First-principles data

Formula  Symmetry  Case  Method  Result
Cd₂BaCSe  P3m1  under biaxial strain of +1% in the (0001) plane  DFT-PBE  E_strain 1.268 meV/atom; ⟨σ_∥⟩ (tension positive) 0.865 GPa
CSi₂  P3m1  -  DFT-PBEsol  density of states within about 0.4 eV of the Fermi energy 0.251 states/eV per atom
Ni₂Fe₅  C2/m  -  DFT-PBE  density of states within about 0.2 eV of the Fermi energy 1.013 states/eV per atom; electron spin polarization in an energy window around E_F -48.56 %; highest spin magnetic moment among all atomic sites 2.663 μB
Ti₃NbHf₂C₆  C2/m  -  MACE-MPA-0 (machine-learned potential)  formation energy per atom -0.86 eV/atom